PBEsol predicts that SnAuPtMg2Sb (#160) (wavelength: 633, thickness: 10) has a red-green coordinate a* minus yellow-blue coordinate b* of 22.
r²SCAN predicts that LaPo (Fm-3m) has a red-green coordinate a* minus yellow-blue coordinate b* of 22.
PBEsol gives K14Cu30Au15 (P4/mmm) (wavelength: 633, thickness: 10) a red-green coordinate a* minus yellow-blue coordinate b* of 12.
r²SCAN predicts that TaTi2MgN4 (#123) has a red-green coordinate a* minus yellow-blue coordinate b* of -12.
r²SCAN gives ScTb3BaLi2Te6 (#160) a red-green coordinate a* minus yellow-blue coordinate b* of 28.
r²SCAN gives AcLa2Po3 (#71) a red-green coordinate a* minus yellow-blue coordinate b* of 27.